| Crystal | System | Theory | Remark | Al 2p3/2 core-level shift from the substrate line (final-state part only) [eV] |
|---|---|---|---|---|
| AlN(0001) with 75% F coverage relative to the top-layer Al sites | surface Al atom (bonded to 3 N, and to O of the adsorbate; 1.7 Å below the adsorbate-free surface's top heavy atom) beside intact adsorbed MeOH, coverage 1.00 per nm² | r²SCAN ΔSCF on r²SCAN+rVV10 geometries | its lab check passed, but had no case like this; the slab has an unscreened polarization field; a bond of the surface opens | 0.28 |